Calculated properties

gas-phase electron-impact dissociative ionization TiF + e⁻ → F⁺ + Ti + 2e⁻
functional: B2GP-PLYP-D3(BJ)//ωB97X-D3(BJ)
remark: not checked against measurements; a ground state's spin is unsure
thermochemical threshold energy at 0 K: 23.07 eV

wurtzite GaN (space group P63mc), F on N's site next to a vacancy of Ga, charge +1, spin 1, about Cs symmetry, nucleus: Ga with 4 N at 1.88 to 1.99 Å, 3.29 Å from the atom with the most spin, mean of 2 alike
functional: r2SCAN on HSE06 geometries
remark: the ground state is unsure
quadrupole coupling eQVzz/h of ⁶⁹Ga: -20.9 MHz
net spin on the atom (in its Voronoi cell): -0.002 electrons

monolayer In2Se3 with the α-In2Se3-type structure, under +2% biaxial strain, relaxed from a polar initial structure, fourfold-coordinated metal at the bottom and sixfold-coordinated metal on top
functional: DFT-PBEsol
remark: not checked against measurements
lattice constant: 4.104 Å
thickness between its outer atomic planes: 6.64 Å
height of the middle anion above the metals' mean: 0.444 Å
out-of-plane 2D polarization (positive upward): -10.61 pC/m
electrostatic potential step (vacuum above minus below): -1.198 V
mean in-plane 2D stress (positive if tensile): 1.76 N/m

the gas-phase reaction CoCp(CO)2 + Si(NH2)4 → Co(NHSi(NH2)3)(CO)2 + CpH, second reactant: a molecular model of an amino group; surface modeled: silicon nitride
functional: r2SCAN-D4//ωB97X-D3(BJ)
remark: not checked against measurements; another of the model's groups binds in the highest saddle, which may lie too low
activation enthalpy at 298 K (from separated reactants, triplet path): 152.2 kJ/mol